We ran SOGGA on monoclinic AsMoP (space group C2/m) and found that its energy of formation is -0.4 eV per atom. When Mg2PbGeBi4 (space group I-4) is calculated with PBEsol, the energy of formation is 0.1 eV per atom. When trigonal N$_4$RuTiV$_2$ (space group P3m1) is calculated with PBEsol, the energy of formation is -0.9 eV per atom. When monoclinic Bi$_2$Sn$_2$Te$_5$ (space group Cm) is calculated with r²SCAN, the energy of formation is -0.2 eV per atom. We ran rev-vdW-DF2 on LiRb2N (space group P-4m2) and found that its energy of formation is 0.5 eV per atom. We ran WC on rhombohedral NaSeTeY (space group R3m) and found that its energy of formation is -1.5 eV per atom. We ran LDA on β-GaS (relaxed from P63/mmc) and found that its energy of formation is -0.7 eV per atom. Experimentally, it has a formation enthalpy of -209.3 kJ/mol (298 K). We ran LDA on trigonal Ag$_2$AuSn (space group P3m1) (remark: doubtful: it includes the strain energy of another functional's geometry) and found that its energy of formation is 0.1 eV per atom.